DFT results

| formula | system | theory | remark | O 1s BE shift (initial state only) vs. mean O BE of the defect-free film [eV] | defect-induced initial-state shift in the O 1s binding energy of the same atom [eV] |
|---|---|---|---|---|---|
| InGaZnO4 quenched into the amorphous state at 3 K ps⁻¹ | O atom (bonded to 1 In, 1 Ga and 1 Zn; 2.82 Å from the defect) at an O vacancy holding one H (charge -1; as H on metal; the missing O was bonded to 1 In, 1 Ga and 1 Zn; nearest metals Zn at 1.7 Å, In at 2.0 Å, Ga at 2.6 Å, Ga at 3.4 Å and Ga at 3.6 Å) | r2SCAN meta-GGA | not checked against measurements; a learned potential made the glass; metals trap two of the electrons, and in HSE06 such forms are almost never as stable as charge +1; without the cell's charged background, about 0.2 eV higher per unit of positive charge; with the core hole its sign may differ | -0.64 | -0.16 |
| amorphous In-Zn oxide (In:Zn = 1:2) | O atom (bonded to 4 Zn; 3.49 Å from the defect) at an O vacancy (charge 0; the missing O was bonded to 1 In and 3 Zn; nearest metals Zn at 1.7 Å, In at 2.4 Å, Zn at 2.4 Å, Zn at 2.7 Å and Zn at 3.0 Å) | r2SCAN meta-GGA | not checked against measurements; a learned potential made the glass; with the core hole its sign may differ | 0.30 | 0.21 |
| amorphous mixed oxide of indium, gallium and zinc in the atomic proportions 1:3:6 | O atom (bonded to 1 Ga and 2 Zn; to 1 Ga and 3 Zn without the defect; 3.21 Å from the defect) at interstitial H (charge -1; as H on metal; nearest metals Zn at 1.6 Å, Zn at 1.8 Å, Ga at 2.5 Å, Zn at 3.1 Å and Zn at 3.3 Å) | r2SCAN meta-GGA | not checked against measurements; a learned potential made the glass; usually not the lowest form at this charge; without the cell's charged background, about 0.2 eV higher per unit of positive charge; with the core hole its sign may differ | -0.58 | -0.30 |
| amorphous Ga-Zn oxide (Ga:Zn = 1:1) | O atom (bonded to 1 Ga and 2 Zn; 3.61 Å from the defect) at an O vacancy (charge +2; the missing O was bonded to 1 Ga and 3 Zn; nearest metals Ga at 2.2 Å, Zn at 2.7 Å, Zn at 2.8 Å, Zn at 2.8 Å and Zn at 3.1 Å) | r2SCAN meta-GGA | not checked against measurements; a learned potential made the glass; includes a lasting rearrangement of the glass; without the cell's charged background, about 0.2 eV higher per unit of positive charge; with the core hole its sign may differ | -0.49 | -0.41 |
| amorphous mixed oxide of indium, gallium and zinc in the atomic proportions 2:1:2 | O atom (of a hydroxyl; neighbours Ga at 1.99 Å (which has 4 O), In at 2.25 Å (5 O), In at 2.30 Å (6 O); H at 1.025 Å; 1.02 Å from the defect) at interstitial H (charge -1; as a hydroxyl; nearest metals In at 2.6 Å, In at 2.7 Å, Ga at 2.7 Å, In at 2.8 Å and In at 3.0 Å) | r2SCAN meta-GGA | not checked against measurements; a learned potential made the glass; it may ionize in a larger cell; metals trap two of the electrons, and in HSE06 such forms are almost never as stable as charge +1; includes a lasting rearrangement of the glass; without the cell's charged background, about 0.2 eV higher per unit of positive charge; with the core hole its sign may differ | 0.77 | 0.75 |
| amorphous In-Ga-Zn oxide (In:Ga:Zn = 1:1:4) | O atom (bonded to 1 In and 3 Zn; 2.81 Å from the defect) at interstitial H (charge +1; as a hydroxyl; nearest metals Zn at 2.4 Å, Zn at 2.4 Å, Zn at 2.4 Å, Zn at 2.6 Å and In at 2.7 Å) | r2SCAN meta-GGA | not checked against measurements; a learned potential made the glass; includes a lasting rearrangement of the glass; without the cell's charged background, about 0.2 eV higher per unit of positive charge; with the core hole its sign may differ | -0.15 | -0.14 |
| a-In-Ga-O (cation ratio In:Ga = 2:1) | O atom (bonded to 3 In and 1 Ga; 3.48 Å from the defect) at interstitial H (charge -1; as a hydroxyl; nearest metals Ga at 2.3 Å, Ga at 2.4 Å, In at 2.6 Å, In at 2.8 Å and Ga at 3.0 Å) | r2SCAN meta-GGA | not checked against measurements; a learned potential made the glass; it may ionize in a larger cell; metals trap two of the electrons, and in HSE06 such forms are almost never as stable as charge +1; includes a lasting rearrangement of the glass; without the cell's charged background, about 0.2 eV higher per unit of positive charge; with the core hole its sign may differ | -0.24 | 0.08 |
| amorphous In-Zn oxide (In:Zn = 2:1) | O atom (bonded to 4 In; 3.77 Å from the defect) at an O vacancy holding two H (charge 0; as two H on metals; the missing O was bonded to 2 In and 2 Zn; nearest metals Zn at 2.1 Å, In at 2.3 Å, In at 2.5 Å, In at 3.0 Å and Zn at 3.3 Å) | r2SCAN meta-GGA | not checked against measurements; a learned potential made the glass; includes a lasting rearrangement of the glass; with the core hole its sign may differ | -0.05 | -0.39 |